At the one-shot HSE06 on r²SCAN+rVV10 orbitals and geometries level, a free-standing (111) film of 10 cation layers cut from polar orthorhombic (Pca21) HfO2 (polar axis c, with 4 H2O taken up on each face and 1 × (H⁺ taken off on the positive face and H⁺ added on the negative face) per 45 Å² cell) (remark: not checked against measurements; some molecules are loosely bound and turn easily; sensitive to the arrangement of H; the k-mesh can miss a band edge) shows an ionisation energy of the positively polarised face of 6.94 eV and an ionisation energy I of the surface with negative bound charge of 5.61 eV. At the one-shot HSE06 on r²SCAN+rVV10 orbitals and geometries level, a freestanding (101)-oriented nonpolar Pbcn Hf0.5Zr0.5O2 thin film with a thickness of 8 cation layers (Miller indices referred to a 4.9 × 5.7 × 5.2 Å cell, alternating Hf and Zr planes, clean surface) (remark: not checked against measurements; it may have no barrier to the lower form; only metastable; the k-mesh can miss a band edge) shows an ionization potential (IP) at the face with the lower vacuum level of 7.58 eV, an electron affinity (EA) at the higher-vacuum-level face of 2.07 eV and a calculated band-gap energy (counting any surface states) of 5.57 eV. According to r²SCAN+rVV10, a freestanding Hf0.5Zr0.5O2 membrane with (111) faces and 6 cation layers, derived from the polar oIII polymorph (Pca2_1) (polar axis ∥ c, Hf–Zr alternating planes, 1×2 cell, 2(OH⁻ on +P face + H⁺ on −P face), 2 La on Hf and 1 V_O per 91 Å² cell, dopants at the −P surface, in its outermost cation layer) (remark: not checked against measurements; includes a lasting rearrangement of the host; sensitive to the arrangement of H; the k-mesh can miss a band edge) has an ionisation energy of the positively polarised face of 6.58 eV, an ionisation energy I of the surface with negative bound charge of 5.39 eV, an electron affinity χ of the positively poled surface of 2.56 eV, an EA (negative polar face) of 1.36 eV and a calculated band-gap energy (counting any surface states) of 4.02 eV. At the one-shot HSE06 on r²SCAN+rVV10 orbitals and geometries level, an unsupported 4-cation-layer ZrO2 (001) slab cleaved from the tetragonal P42/nmc phase (indexed with a = 3.6 Å, b = 3.6 Å, c = 5.2 Å, coverage of 2 H2O per 26 Å² on each surface) (remark: not checked against measurements; it may have no barrier to the lower form; sensitive to the arrangement of H; only metastable; the k-mesh can miss a band edge) shows an E_vac − E_VBM averaged over both surfaces of 6.06 eV and a χ (mean of both faces) of 0.49 eV.